Calculated properties

When one Kr atom in GeSe2 with an amorphous structure (closest guest–host pair Kr···Se at 3.37 Å, in one cell's bottleneck centred 2.32 Å from the nearest atom of the glass without the guest) is calculated with r2SCAN+rVV10 (remark: not checked against measurements; a learned potential made the glass), the activation energy for permeation, from the gas phase to the top of the easiest path through the glass is 0.78 eV, the bottleneck energy of the easiest diffusion path through the glass, relative to the most stable site is 1.05 eV and the zero-point energy correction to the permeation barrier is 0.01 eV.